C2HfN3Zr4 (No. 8) by DFT (PBE) → cell parameter a 5.677 Å, b-axis length 3.276 Å, lattice constant c 13.51 Å
Al4AsP3 (No. 38), tin substitutional on aluminum (next to 1 As and 3 P), 1 in 16 by DFT-LDA → cell parameter a 3.884 Å, b-axis length 7.841 Å, lattice constant c 10.97 Å, mean dopant–neighbour distance over the 4 closest atoms 2.545 Å, volumetric strain based on volume per atom 1.130 %
Al3Ga2Sb5 (No. 5) by DFT (PBEsol) → minimum interatomic distance 2.647 Å
GeO8SiZr2 (No. 82), bismuth substitutional on zirconium (site 1 of 2), 1 in 4 by DFT (PBE) → substitution energy 8.1 eV
CdZnTe2 (P3m1), Al substituting for Zn, 1 in 9 by DFT (PBEsol) (remark: doubtful) → total magnetic moment per cell 0.000 μB, max. atomic spin moment m_s 0.000 μB
O2Si(010) surface (No. 9), 4.4 Å film by MACE-MPA-0 (machine-learned potential) → surface energy σ 0.6 J/m2 [measured: O2Si (amorphous): mean surface energy = 0.27 J/m² (surface enthalpy)]
HfTa(11-20) surface (No. 166), 10.6 Å film by DFT (PBEsol) → surface energy σ 2.1 J/m2
MgGeN2 (P3m1) by DFT (PBE) → volume 12 Å^3/atom